Simulation summary

Q: What does DFT (LDA) give for a tetragonal Zr2N2O(101) slab (I4/mmm) (3.8 Å thin film)?
A: The calculated direct band gap is 3.125 eV.

Q: What does SCAN+rVV10 give for a hexagonal CrRh2(0001) slab (P63/mmc) (12.7 Å thin film)?
A: The DOS near E_F (about ±0.2 eV) is 0.716 states/eV per atom.

Q: What does r2SCAN+D3(BJ) give for Sb substituting for S (next to 4 Cd) in Cd3HgS4 (P-4m2) (1 in 16) (remark: doubtful)?
A: The calculated maximum bandgap in the neighbourhood of the Fermi energy is 0.357 eV.

Task: estimate the r2SCAN+rVV10 result for a Ru atom occupying a Ti lattice site in half-Heusler TiPtGe (sublattice concentration 1/8).
Answer: substitution energy E_sub 4.32 eV